cubic Sb [Fm-3m, No. 225]; WC; theoretical electronic band gap: 0.00 eV [expt.: Sb (amorphous): band gap 0.1 eV]
orthorhombic SrBiCuS2Se [Cmcm, No. 63], fixed SrYCuS2Se cell; SCAN0 (remark: doubtful: the step to a band edge, which was taken from another method's bands, may not hold here); theoretical electronic band gap: 3.00 eV
tetragonal Ta5W3 [P4/mmm, No. 123]; WC; theoretical electronic band gap: 0.00 eV
cubic Ag7Cd [Fm-3m, No. 225], fixed Ag7In cell; N12-SX; theoretical electronic band gap: 0.00 eV
tetragonal SrLaGaO4 [I4mm, No. 107], fixed SrLaAlO4 cell; DSH; theoretical electronic band gap: 5.93 eV
trigonal MgHg5SeTe5 [P3m1, No. 156]; LAK; theoretical electronic band gap: 0.00 eV
hexagonal MnIrP [P-62m, No. 189]; optB88-vdW; theoretical electronic band gap: 0.00 eV
Al6NP4As [P3m1]; evGW0@r²SCAN; theoretical electronic band gap: 1.36 eV
monoclinic SnSb2O6 [C2/c, No. 15]; M06-SX; theoretical electronic band gap: 0.63 eV
cubic Li3BiO4 [I-43m, No. 217], fixed Li3NbO4 cell; PBEsol; theoretical electronic band gap: 1.43 eV
triclinic C18H12Br4 [P-1, No. 2]; GLLB-SC; theoretical electronic band gap: 2.34 eV
monoclinic ordered Si0.5Ge0.5S2 [C2, No. 5]; PBEsol; theoretical electronic band gap: 2.52 eV